Simulation summary

We ran HSE06 on r2SCAN geometries on an O atom (bonded to 2 In and 1 Ga; 3.69 Å from the defect) at an O vacancy with one H 2.1 Å away (charge -1; as H on metal; the missing O was bonded to 2 Ga and 1 Zn; the metals nearest to the vacant site are Ga at 1.4 Å, Ga at 1.4 Å, Zn at 1.9 Å, Ga at 3.8 Å and In at 3.8 Å) in amorphous InGaZnO4 of low density (5.24 g/cm³) (remark: such values missed their lab check; a learned potential made the glass; metals trap two of the electrons, and in HSE06 such forms are almost never as stable as charge +1) and found that its ¹⁷O NMR quadrupolar coupling parameter C_Q is 5.52 MHz. When the Al(CH3)3 adsorbate on Ru(10-15) precovered with acetylacetonate (acac) at an areal density of 1.8 nm⁻² (1.69 nm² cell, acac: acetylacetonate) is calculated with rev-vdW-DF2 (remark: this method missed its lab check on clean surfaces; an adsorbed state may be short-lived; it may split as it lands; the clean surface's cell may differ in width), the shift in adsorption energy vs. the clean surface (positive if weaker) is -0.01 eV. We ran rev-vdW-DF2 on an ordered monolayer of the amine C4H11N (R-NH2 → RNH2*, R = butyl) on bare (100) surface of MgO (molecular coverage 4.55 nm⁻², 2 per periodic cell) (remark: this kind of calculation missed its lab check; such tilts were far too large) and found that its mean polar angle of the tail axes w.r.t. the surface normal is 40 degrees. When gaseous BCl2(OEt) (name: dichloro(ethoxy)borane) is calculated with binary-encounter-Bethe (BEB) theory on Hartree-Fock orbitals with an ωB97M-V threshold (remark: not checked against measurements), the total EI cross section (12 eV) is 0.0593 Å². When a Mn dopant on an In site (Mn_In) in bixbyite In2O3 (In site, CN = 6 (O), d_avg = 2.18 Å, M = 3 μB (q = +1), 4 μB (q = 0), metastable at q = 0) is calculated with DD-r2SCAN + one-dimensional multiphonon theory with HSE06 coupling (remark: other routes probably dominate; depends on where the coupling is taken; such values missed their lab check badly, and real capture can be far faster), the electron trapping cross-section at 300 K, direct multiphonon mechanism, trap charge +1 before capture is 4.6e-15 cm². We ran r2SCAN on HSE06 geometries on the Na–Ga complex (Na_i–Ga_Si) in low quartz (SiO2) (defect charge +1, electron spin 1/2, point symmetry ~C1) (remark: HSE06, which gave the structure, may spread the hole too far) and found that its spin population summed over all Ga atoms is -0.01 electrons, its spin population summed over all Na atoms is 0.00 electrons, its spin population summed over all O atoms is 1.03 electrons and its spin population summed over all Si atoms is -0.02 electrons. We ran transition-state theory with Eckart tunneling on PW6B95-D3(BJ)//ωB97X-D3(BJ) on the protonolysis reaction Ta(CH3)3Cl2 + CH3C(O)OH → Ta(CH3C(O)O)(CH3)3Cl + HCl in the gas phase (remark: the same calculation in ωB97M-V missed its lab check on rates) and found that its log₁₀ of the rate coefficient in cm³ molecule⁻¹ s⁻¹ at 100 °C in the high-pressure limit is -15.8, its log₁₀ of the rate coefficient in cm³ molecule⁻¹ s⁻¹ at 200 °C in the high-pressure limit is -15.7, its log₁₀ of the rate coefficient in cm³ molecule⁻¹ s⁻¹ at 300 °C in the high-pressure limit is -15.6 and its log₁₀ of the rate coefficient in cm³ molecule⁻¹ s⁻¹ at 400 °C in the high-pressure limit is -15.5. When a Bi dopant on a Sc site (Bi_Sc) in cubic Sc2O3 (8a site, CN = 6 (O), d_avg = 2.12 Å) is calculated with r2SCAN with HSE06 band edges, the ZPL (e⁻ capture at q = +2) is 3.72 eV, the Franck–Condon relaxation energy on electron trapping by the +2 charge state is 1.25 eV, the average vibrational quantum for electron capture by a centre of charge +2 is 76 meV, the S (Huang–Rhys, lower bound) for e⁻ capture at q = +2 is 16.5, the classical electron capture barrier ΔEb (initial charge +2) is 1.23 eV and the photoluminescence linewidth at 300 K for recombination of a conduction-band electron with the defect in charge state +2 is 0.76 eV. We ran r2SCAN on a Ni dopant on a Si site (Ni_Si) in sinoite (Si2N2O) (total spin moment of 4 μB in the 0 charge state and 3 μB in the -1 charge state) (remark: the spin is unsure; this method missed its lab check) and found that its (0/-1) thermodynamic transition level above the valence band edge is 0.82 eV and its (0/-1) thermodynamic transition level below the conduction band edge is 4.80 eV. We ran r2SCAN+rVV10 on r2SCAN geometries on cleavage through a sheet of Pt on Ir sites in the (111) plane of Ir in Fm-3m (3.91 Pt per nm² or 1 per 4 primitive cells of the plane, neutral cell, cut between atomic planes 2.22 Å apart) (remark: the same calculation in r2SCAN missed its lab check) and found that its change in relaxed work of separation per Pt atom (bulk-to-surface segregation energy, negative if embrittling) is -0.60 eV and its relaxed (W_sep − W_sep,pure)/W_sep,pure is -6.3 %. When SiHI2 adsorbed at Ni/Si-terminated NiSi(111) with 0.6 nm⁻² of pre-adsorbed iPr-dad (1.54 nm² cell, iPr-dad: 1,4-diisopropyl-1,4-diazabutadiene) is calculated with RPBE//rev-vdW-DF2 (remark: the same calculation in rev-vdW-DF2 missed its lab check on clean surfaces; an adsorbed state may be short-lived; the clean surface's cell may differ in width), the shift in adsorption energy vs. the clean surface (positive if weaker) is -0.05 eV. We ran r2SCAN with a full core hole on an O atom (neighbours In at 2.19 Å (which has 5 O), In at 2.22 Å (5 O), In at 2.23 Å (5 O), In at 2.44 Å (6 O)) in amorphous In-Zn-O with In:Zn = 5:1 (pristine, quenched model 4, 1 eV broadening, energies calibrated against the measured ZnO peak) (remark: such values missed their lab check; a learned potential made the glass) and found that its O K-edge absorption onset at a cross section of 0.25 Mb is 531.51 eV, its O K-edge XAS centroid (528–548 eV) is 537.73 eV and its position of the only O K-edge absorption peak is 534.0 eV. We ran HSE06 ΔSCF on r2SCAN geometries on a Ga atom (with a share of the trapped electrons; neighbours O at 1.86, 1.86 and 1.91 Å; nearest metal Ga at 2.40 Å; 1.43 Å from the defect) at an O vacancy (charge 0; the missing O was bonded to 3 Ga; nearest metals Ga at 1.4 Å, Ga at 1.6 Å, Ga at 2.6 Å, Ga at 3.3 Å and Ga at 3.3 Å) in amorphous Ga-Zn-O with Ga:Zn = 5:1 (remark: not checked against measurements; a learned potential made the glass; includes a lasting rearrangement of the glass) and found that its core-electron binding energy shift ΔCEBE of Ga 2p from the Ga mean in the defect-free film is -0.23 eV. We ran RPBE//r2SCAN+rVV10 on the reaction HfH2* + F* + H2(g) → HfH3* + HF(g) at a top Hf atom (originally bonded to 6 F) on amorphous HfOF2 model (surface unit cell of 1.39 nm²) (remark: not checked against measurements; one site of one small amorphous model) and found that its reaction energy of ligand uptake is 1.68 eV. We ran LDA + Kubo-Greenwood on PBEsol geometries on chlorine atoms randomly occupying silicon lattice sites in orthorhombic TiSi2 in Fddd (mean over directions with stationary atoms, defect-to-lattice-site ratio 2.9:100, or 4% of the silicon positions) (remark: the extrapolation to zero broadening is over 20% unsure) and found that its residual resistivity ρ0 is 41.7 μΩ·cm and its specific residual resistivity of the defects ρ0/c is 15 μΩ cm per % of sites. When single-layer AgBiP2Se6 with the CuInP2S6 structure (PE phase, fixed FE cell) is calculated with HSE06 on r2SCAN+rVV10 geometries (remark: not checked against measurements), the ΔE relative to the polar state is 5.43 meV per 10-atom cell. We ran r2SCAN+rVV10 on the reaction Hf(dmae)2* + F* + Hdmae(g) → Hf(dmae)3* + HF(g) (dmae = 2-dimethylaminoethoxide) at a top Hf atom (originally bonded to 6 F) on HfF4(100) surface (surface unit cell of 1.52 nm²) (remark: not checked against measurements; a state may be metastable) and found that its reaction energy of ligand uptake is 0.07 eV. We ran DD-PBE0 on HSE06 geometries on Zr on Hf's site next to a vacancy of O in monoclinic HfO2 in P21/c (charge -1, spin 1/2, on the O site with 4 Hf at a mean 2.20 Å, about C1 symmetry) and found that its spin population summed over all Hf atoms is 0.32 electrons, its spin population summed over all O atoms is 0.28 electrons and its spin population summed over all Zr atoms is 0.41 electrons. When scission of SiH3CH3* into CH3* and SiH3* on Si-terminated MoSi2 (112) in its tetragonal form, precovered with 4.0 PF3 per nm² (1.24 nm² surface supercell) is calculated with rev-vdW-DF2 (remark: this method missed its lab check on clean surfaces' barriers; the layer has a lower arrangement that the search missed; counts from the reactant's rearranged layer; the top may be too high, as its layer is in a higher form than the reactant's; the search may have missed a lower arrangement of the layer; only an estimate, as no saddle converged), the transition-state energy relative to the gas-phase reactant is 1.56 eV. We ran r2SCAN+rVV10 on the reaction AlBr2* + F* + SiBr4(g) → AlBr3* + SiFBr3(g) at a top Al atom (originally bonded to 3 F and 3 O) on surface-fluorinated α-Al2O3(0001), 10.2 F nm⁻² (with surface reconstruction, 1.37 nm² surface cell) (remark: not checked against measurements; a state may be metastable; the surface has many rebuilt forms, and lower ones may exist) and found that its reaction energy of ligand uptake is 0.16 eV. When the reaction MoO2Cl2* → MoOCl2* + O* on Si-terminated Mo3Si(110) precovered with 14.8 H per nm² (1.35 nm² cell) is calculated with optB88-vdW//rev-vdW-DF2 (remark: the same calculation in rev-vdW-DF2 missed its lab check on clean surfaces' barriers; the layer rearranges into a higher form than its reference, and a lower one may exist; an adsorbed state may be short-lived; a lower path, on which other bonds change too, may exist), the transition-state energy relative to the adsorbed reactant is 0.93 eV. We ran HSE06 ΔSCF on r2SCAN+rVV10 geometries on an O atom (bonded to Mo, and to La of the surface; one of 2 alike) of intact adsorbed MoO2Cl2 on bare hexagonal La2O3(0001) (coverage 0.83 per nm²) (remark: its lab check passed, but had no case like this; the substrate's O line converged slowly; a little less sure, as it converged slowly) and found that its ΔEB(O 1s) relative to the substrate line is 2.43 eV. We ran HSE06 ΔSCF on a Si atom (bonded to 3 Si at 2.32 to 2.36 Å and 1 Ge at 2.39 Å; 3.9 Å from the defect's centre; 6.3 Å into the Si0.75Ge0.25 from the interface) at a Ge vacancy (charge -1; spin moment 1 μB; 6.3 Å into the Si0.75Ge0.25 from the interface) in a stack of SiO2/strained-Si0.75Ge0.25(001) (in-plane lattice constant of Si) (remark: atoms' shifts narrowly missed their lab check; one small model of the interface; the alloy is an ordered stand-in; the mean of any spin-split line; the frozen core made Si's shifts 12% too large in test molecules) and found that its Si 2p core-level shift relative to the same atom in the defect-free structure is -0.59 eV. When the Zn–Ca complex (Zn_Al–Ca_Al) in wurtzite AlN in P6_3mc (lowest-energy configuration for each charge state) is calculated with HSE06 (remark: the spin is unsure; not checked against measurements), the ε(+1/0) − E_VBM at ΔV/V = -1.5% (hydrostatic) is 0.401 eV, the ε(+1/0) − E_VBM at ΔV/V = +1.5% (hydrostatic) is 0.410 eV, the (+1/0) charge transition level above the VBM at -2% biaxial strain in the (001) plane is 0.561 eV, the (+1/0) charge transition level above the VBM at +2% biaxial strain in the (001) plane is 0.253 eV, the (+1/0) charge transition level above the VBM at -1% strain under uniaxial stress along [100], most favorable defect orientation is 0.438 eV and the (+1/0) charge transition level above the VBM at +1% strain under uniaxial stress along [100], most favorable defect orientation is 0.376 eV. When gaseous SiFCl2I (name: dichlorofluoroiodosilane) is calculated with G0W0@ωB97X-D3(BJ)//ωB97X-D3(BJ), the binding energy of occupied level 7, counted from the highest, with levels of like energy grouped is 14.6 eV, the binding energy of occupied level 8, counted from the highest, with levels of like energy grouped is 16.7 eV, the binding energy of occupied level 9, counted from the highest, with levels of like energy grouped is 16.9 eV and the binding energy of occupied level 10, counted from the highest, with levels of like energy grouped is 19.2 eV. We ran r2SCAN+rVV10 on the reaction Nb-O + H2S → Nb-SH + H-O of one molecule with one Nb-O bond in amorphous Nb2O5 (at one 1.86 Å bond picked as typical, with the attacked Nb bonded to 6 O, and the leaving O to 2 Nb at an angle of 145° to the bond) (remark: this method missed its lab check on reaction energies; a learned potential made the glass; other bonds change too; the search is unsure in glasses with a metal; the molecule splits at another bond first) and found that its energy of reaction from the separated gas molecule and glass, negative when energetically favored is 0.43 eV. When the activated complex in the gas-phase protolytic reaction between MoCl3F2 and HF that yields MoCl2F3 and HCl (doublet reaction channel) is calculated with ωB97X-D3(BJ), the bond-breaking Mo···Cl distance is 2.57 angstrom, the Mayer bond order of the breaking Mo–Cl bond is 0.58, the bond-breaking H···F distance is 1.29 angstrom, the Mayer bond order of the breaking H–F bond is 0.30, the length of the forming Mo–F bond is 2.05 angstrom and the MBO(Mo···F) for the bond being formed is 0.51. When the reaction AlH(CH3)2* → Al(CH3)2* + H* on Al/Ni-terminated NiAl(110) precovered with 2.4 (Cp) per nm² (1.64 nm² surface supercell) is calculated with harmonic transition-state theory on rev-vdW-DF2 (remark: this method missed its lab check on clean surfaces' barriers; the layer rearranges into a higher form than its reference, and a lower one may exist; the search may have missed a lower arrangement of the layer; any barrier to entering the layer is left out), the log10 of the reactive sticking coefficient at 300 °C, neglecting site blocking by the layer is 0.0. When adsorbed atomic H on Al-terminated Ni2Al3(10-11) is calculated with r2SCAN+rVV10//rev-vdW-DF2 (remark: the same calculation in rev-vdW-DF2 missed its lab check), the formation energy referenced to gas-phase H2 is -0.48 eV. When an O atom (bonded to C, and to Ga of the surface) of intact adsorbed HCOOH on clean (110) surface of GaAs (adsorbed at a surface density of 0.74 × 10¹⁴ per cm²) is calculated with r2SCAN on r2SCAN+rVV10 geometries (remark: less sure, as electrons probably drifted into a level that the hole pulls down), the Bader charge on core-ionised O, counting the hole's positive charge is -0.75 e and the adsorbate Bader electron gain in the core-hole state (overstates charge transfer) is 0.40. We ran r2SCAN on Si migration by the vacancy mechanism in OsAl in Pm-3m (on Al's site, paired with a vacancy of Al) (remark: this method missed its lab check; an upper bound) and found that its extrinsic diffusion activation energy (fixed vacancy concentration) is 3.90 eV. When the transition state of the gas-phase oxidative addition Rh(C2H4)(acac) + N2H4 → Rh(C2H4)(acac)(NH2)2 (singlet path; acac: acetylacetonate) is calculated with ωB97X-D3(BJ) (remark: spin-contaminated), the absolute value of the imaginary frequency is 1268 1/cm, the Σq_Hirshfeld (atoms of reactant 1) is -0.04 e and the magnitude of the net spin population on the first reactant's atoms is 0.42.